La3Ir2Ga3 intermetallic (#12) by r²SCAN → volume 24.0 Å^3/atom
CuAg2Au intermetallic (#129) by r²SCAN → plasma frequency 7.69 eV, square root of the mean-square Fermi velocity 11.7 ×10⁵ m/s, resistivity–mean free path product (ρλ) 10.1 ×10⁻¹⁶ Ω m², lowest plasma frequency ω_p 7.02 eV, plasma frequency along the direction where it is highest 8.01 eV, ρλ along the most favorable axis 9.49 ×10⁻¹⁶ Ω m²